formula  case  method  remark  result
silicon dangling bond with two Si neighbors and one O neighbor, near the interface of a HfO2/SiO2 bilayer on Si(001)  0.5 Å into the silicon from its lower (001) interface with SiO2 (interface 4)  HSE06 hybrid DFT  one site in one model; this method failed its lab check  +1/0 CTL with respect to the VBM of Si 0.24 eV; 0/-1 CTL with respect to the VBM of Si 1.09 eV
interstitial hydrogen near the Si(001)/SiO2 interface (model 3)  on the a-SiO2 side, 0.5 Å from interface 1, bonds to Si: 1 at charge +1, 1 at charge -1  TASK  one site in one model; one charge is only metastable; the same calculation in HSE06 missed its lab check  +1/-1 CTL with respect to the VBM of Si 1.09 eV